First-principles data

* orthorhombic AuSn₈Sb (C222): r²SCAN cell volume per atom 27.6 Å³ per atom
* tetragonal BaIn₂ (P4/nmm), uniaxial strain ε = -4.5% along [110]: PBE+D3 calculated VBM–CBM gap 0.00 eV
* MgCdZn2O4 (R3m): GGA-PBEsol calculated direct gap Eg,dir 0.490 eV
* CrSSe, sheet: MS2 near-Fermi-level density of states (DOS, window half-width ≈ 0.2 eV) 0.524 states/eV per atom, electron spin polarization in an energy window around EF 72.39 %, largest atomic spin magnetic moment 2.426 μB